With DFT (PBEsol), we obtain for Y₂ScRu₉ (R3̄m, No. 166) (on the lattice of Y2ScFe9) a magnetic moment of 0.02 Bohr magnetons per atom. Calculations on Ba₆Ni₅O₁₅ (R32, No. 155) with vdW-DF2 yield a calculated electronic band gap of 0.20 eV.